Simulation summary

Within r2SCAN meta-GGA, Zn on B's site in HfB2 [P6/mmm] (rich limits set by the pure elements or spontaneous vacancies, ignoring other compounds) (remark: not checked against measurements; may not be converged with the cell's size) is found to have a defect formation energy of dissolved Zn, Hf-rich chemical potentials, bulk Zn reference of 1.45 eV and a defect formation energy of dissolved Zn, B-rich chemical potentials, bulk Zn reference of 3.05 eV.
MoO₂I₂* dissociation to MoO₂I* + I* on C/Mo(110) with 8.9 C atoms/nm² (in-plane cell area 1.12 nm²) was studied in rev-vdW-DF2 (remark: this method puts whole depositions too far uphill; the surface itself rearranges; the layer rearranges into a higher form than its reference, and a lower one may exist; it may split as it lands; the layer has a lower arrangement that the search missed; may include a further rebuilding of the surface), where its surface reaction energy ΔE, each adsorbate in its own cell equals -0.31 eV.
Within LAK on r2SCAN geometries, a Ga atom (bonded to 4 O; 3.45 Å from the defect) at two interstitial H from a split H2 (charge 0; as one H on metal and a hydroxyl; the metals nearest to either H are In at 1.8 Å, Ga at 2.3 Å, In at 2.7 Å, In at 2.7 Å and In at 2.8 Å) in non-crystalline In-Ga oxide of metal composition In:Ga = 1:1 (remark: such values missed their lab check; a learned potential made the glass) is found to have a C_Q (e²qQ/h) of ⁷¹Ga of 14.8 MHz.
Within r2SCAN meta-GGA, an O atom (bonded to 1 In and 2 Ga; 2.53 Å from the defect) at an O vacancy (charge +2; the missing O was bonded to 1 In and 2 Ga; nearest metals Ga at 2.0 Å, Ga at 2.3 Å, In at 2.5 Å, Ga at 2.9 Å and Ga at 3.1 Å) in non-crystalline In-Ga oxide of metal composition In:Ga = 1:2 (remark: such values missed their lab check; a learned potential made the glass) is found to have an oxygen-17 quadrupolar coupling C_Q of 4.38 MHz and an asymmetry parameter η of the electric field gradient tensor of 0.87.
Within ωB97M-V//ωB97X-D3(BJ), the gas-phase reaction of RuCl₂(CO)₂ with N₂H₄ giving the oxidative-addition product Ru(NH₂)₂Cl₂(CO)₂ (remark: this method missed its lab check on activation energies; spin-contaminated) is found to have a relative enthalpy ΔH of the singlet TS in step 2 of 2 at 298 K (separated reactants as zero) of 37.1 kJ/mol.
Within r2SCAN meta-GGA, an O atom (bonded to 3 Ga; 3.84 Å from the defect) at an O vacancy (charge 0; the missing O was bonded to 3 Ga; nearest metals Ga at 1.5 Å, Ga at 1.6 Å, Ga at 2.1 Å, Ga at 3.2 Å and Ga at 3.4 Å) in amorphous-phase Ga₂O₃ (remark: not checked against measurements; a learned potential made the glass; with the core hole its sign may differ) is found to have an initial-state O 1s binding energy relative to the average for oxygen in the defect-free film of 0.51 eV and an initial-state O 1s core-level binding energy shift relative to the same atom in the defect-free structure of 0.09 eV.
the aqueous cleavage of the Si-O bond of SiH(CH3)2-OSiH3 (a cluster model of a silylated oxide or low-k film) by HF2⁻ (3 further explicit waters, etchant at 1 mol/L, associative path) was studied in ωB97M-V/SMD//B3LYP-D4 (remark: this method missed its lab check), where its gas-phase electronic energy term in the Gibbs free energy barrier ΔG‡ at 25 °C equals -5.0 kJ/mol, its continuum solvation contribution to the Gibbs energy of activation at 25 °C equals 34.3 kJ/mol, its ΔZPE‡ at 25 °C equals 4.2 kJ/mol, its thermal enthalpy contribution to the Gibbs free energy of activation at 25 °C equals 5.2 kJ/mol and its ΔG‡ − ΔH‡ at 25 °C (entropic term, −TΔS‡) equals 38.9 kJ/mol.
Within LAK on r2SCAN geometries, an H atom (neighbours Ga at 1.55 Å (which has 3 O); nearest O at 2.54 and 2.73 Å) at an O vacancy holding one H (charge 0; as H on metal; the missing O was bonded to 2 Ga and 1 Zn; nearest metals Ga at 1.8 Å, Ga at 1.8 Å, Ga at 3.5 Å, Zn at 3.6 Å and Zn at 3.6 Å) in non-crystalline Ga-Zn oxide of metal composition Ga:Zn = 1:1 (remark: not checked against measurements; a learned potential made the glass; this form is never the stable one in HSE06) is found to have an isotropic hyperfine coupling a_iso(¹H) of 137 MHz, a principal ¹H hyperfine coupling constant of least magnitude of 131 MHz, a middle eigenvalue of the ¹H hyperfine matrix (ordered by magnitude) of 133 MHz and a ¹H hyperfine interaction along the principal axis of strongest coupling of 148 MHz.
(001)-oriented polar orthorhombic Hf₀.₅Zr₀.₅O₂ (space group Pca2_1) between short-circuited (110)-oriented tungsten electrodes (8 cation planes thick, ordered alloy, bcc W strained to fit the film, abrupt single-domain model, polarization counted from cubic fluorite, with Ti in place of all the outermost cations at its top interface) was studied in LDA on r2SCAN+rVV10 geometries (remark: not checked against measurements; such voltages were far off in lab checks, mostly with the wrong sign), where its built-in bias Vbi (TE minus BE electron barrier, D = 0) equals 0.16 V.
aqueous In-P scission with HF as the etching species (In(OH)₂(H₂O)-PH₂ cluster for InP) (6 extra explicit H2O, [etchant] = 1 M, incoming ligand coordinates to the metal first) was studied in PBE0-D3(BJ)/SMD//B3LYP-D4 (remark: this method missed its lab check; includes the metal's uptake of water; the metal may hold too few waters), where its free energy of the pre-reaction complex with respect to the isolated reactants at 25 °C equals -35.7 kJ/mol, its Gibbs free energy change from the isolated reactants to the first transition state, which involves hydrogen transfer, at 25 °C equals 33.7 kJ/mol, its relative free energy of intermediate 1 from the separated reactants, bond intact and no new group except water on the metal, 25 °C equals 10.7 kJ/mol, its ΔG(TS2) relative to separated reactants at 25 °C, In–F forms and In–O breaks equals 39.5 kJ/mol, its relative free energy of the bond-intact second intermediate bearing a new non-aqua ligand on the metal (25 °C, sum of isolated reactants set to zero) equals -2.3 kJ/mol and its ΔG of the product complex vs. separated reactants (25 °C) equals 0.9 kJ/mol.
Within ωB97X-D3(BJ), the transition state of the gas-phase protolysis MoHCp(CO)3 + HCl → MoHCl(CO)3 + CpH (reaction path with 2S+1 = 1) is found to have an absolute value of the imaginary frequency of 94 cm^-1 and a Hirshfeld charge of the first reactant fragment of -0.05 e.
A Co atom (in C12H10Co2O6; bonded to 6 C) of reacted dicobalt hexacarbonyl tert-butylacetylene (rearranged) on bare AlN(10-10) (coverage 0.59 per nm²) was studied in r2SCAN+rVV10 (remark: other products may be lower), where its distance from Co to its nearest bonded C neighbour equals 1.77 Å, its longest Co–C bond length equals 2.14 Å and its vertical position with respect to the top non-H surface atom prior to adsorption equals 2.6 Å.